Calculated properties

At the r²SCAN+D3(BJ) level, Ba2CdH6 in Fm-3m (on the lattice of Ba2MgH6) (remark: without LO-TO splitting) shows a highest optical phonon frequency at Γ of 1259 cm^-1. According to DFT-PBEsol, Cu2ZnTiS2Se2 in Fmm2, #42 (remark: without LO-TO splitting) has a highest optical phonon frequency at Γ of 401 cm^-1. At the DFT-PBEsol level, Mg2Cd3SeTe4 in R3m (remark: without LO-TO splitting) shows a highest optical phonon frequency at Γ of 296 cm^-1. According to DFT-PBEsol, In5ScN6 in P31m, #157 (remark: without LO-TO splitting) has a highest optical phonon frequency at Γ of 584 cm^-1. At the hybrid DFT (HSE06) level, Sb3AlN3As in Pm, #6 (remark: without LO-TO splitting) shows a highest optical phonon frequency at Γ of 751 cm^-1. According to DFT-PBEsol, Mg3GeS4 in I-42m (on the lattice of Mg3GeSe4) (remark: without LO-TO splitting) has a highest optical phonon frequency at Γ of 264 cm^-1. At the DFT-PBEsol level, WPtNi in I4mm (remark: without LO-TO splitting) shows a highest optical phonon frequency at Γ of 261 cm^-1. At the DFT-PBEsol level, Nb11Cu in Immm (remark: without LO-TO splitting) shows a highest optical phonon frequency at Γ of 234 cm^-1.